First-principles data

We ran r2SCAN meta-GGA on BeFeS2 (R3m) and found that its theoretical energy band gap is 0.52 eV.

We ran r2SCAN meta-GGA on Ir4As3 (Pnma) and found that its theoretical energy band gap is 0.00 eV.

We ran r2SCAN+U on Li3MgNiCrMo2O8 (C222) and found that its theoretical energy band gap is 1.82 eV.

We ran r2SCANh on Zr3WN6 (Ia-3) and found that its theoretical energy band gap is 1.88 eV.